First-principles data

tetragonal La3Ga4Cl [I4/mcm], indium-on-gallium substitution, site fraction 1/16 by r2SCAN+SOC => mean density of states in a window of roughly ±0.4 eV centred on EF 0.350 states/eV per atom
TiW [Pmmn], neutral Ti-on-W antisite (next to 12 Ti and 2 W), 32-atom cell by DFT-HSE06 => mean density of states in a window of roughly ±0.4 eV centred on EF 0.851 states/eV per atom
hexagonal Ta3AlC2 [P63/mmc] by vdW-DF3-opt1 => mean density of states in a window of roughly ±0.4 eV centred on EF 0.199 states/eV per atom
orthorhombic BaCo2S3 [Cmcm], selenium-on-sulfur substitution (4-fold site), site fraction 1/12 by DFT-HSE06 (remark: doubtful: the run may have ended in a false, metastable or unconverged electronic or spin state) => mean density of states in a window of roughly ±0.4 eV centred on EF 0.043 states/eV per atom, DOS spin polarization near EF 17.18 %
HfZrCTe [P-3m1] by DFT (LDA) => mean density of states in a window of roughly ±0.4 eV centred on EF 0.266 states/eV per atom
rhombohedral Pt3NiSe8 [R-3m], chlorine-on-selenium substitution (next to 3 Pt), site fraction 1/32 by OFR2 => mean density of states in a window of roughly ±0.4 eV centred on EF 0.279 states/eV per atom
cubic Sc2Co6B [Fm-3m], neutral cobalt-on-scandium antisite defect, cell size N_atoms = 36 by DFT-HSE06 => mean density of states in a window of roughly ±0.4 eV centred on EF 0.263 states/eV per atom, DOS spin polarization near EF -51.30 %, total spin magnetic moment of the cell 32.82 μ_B, maximum spin magnetic moment on a single atom 1.990 μ_B
tetragonal YCuP [I41md], lutetium-on-yttrium substitution, site fraction 1/10 by vdW-DF2 => mean density of states in a window of roughly ±0.4 eV centred on EF 0.420 states/eV per atom
tetragonal Pd12AgSn3 [P4/mmm], neutral boron at an interstitial site, cell size N_atoms = 32 by MS0 (remark: doubtful) => mean density of states in a window of roughly ±0.4 eV centred on EF 0.569 states/eV per atom
hexagonal Nb4B2SnAs [P-6m2], molybdenum-on-niobium substitution (site 1 of 2), site fraction 1/16 by DFT-HSE06 => mean density of states in a window of roughly ±0.4 eV centred on EF 0.268 states/eV per atom
tetragonal Au9CuIn2 [P4/mmm], neutral interstitial gold, cell size N_atoms = 24 by r2SCAN+SOC => mean density of states in a window of roughly ±0.4 eV centred on EF 0.299 states/eV per atom
CaCr2B6 [Immm], neutral B vacancy (site 1 of 2), 27-atom cell by DFT-r2SCAN => mean density of states in a window of roughly ±0.4 eV centred on EF 0.385 states/eV per atom